Formula; Symmetry; Case; Theory; Remark; Result
B4Co3LaO12; #5; -; PBE+U; -; "cell parameter a 7.589 Å; unit-cell parameter b 9.815 Å; c lattice constant 5.988 Å; ∠(a, c) of the conventional cell 111.9 deg"
Ti12Cd2TlSn; P-6m2; -; MACE-MPA-0 (machine-learned potential); -; formation energy from the elements -0.06 eV atom⁻¹
ordered Cs0.25K0.75Cl; #221; +1.6% (001) biaxial strain, out-of-plane dimension fixed; PBE; without LO-TO splitting; highest-frequency Γ mode without LO–TO splitting 157 cm-1
Ni2Pd; #187; -; SevenNet-l3i5 (machine-learned potential); -; "Voigt–Reuss–Hill shear modulus 60.76 GPa; aggregate Young's modulus Y (VRH) 165.1 GPa; C11 268.6 GPa; C12 164.1 GPa; C13 136.8 GPa; C33 343.1 GPa"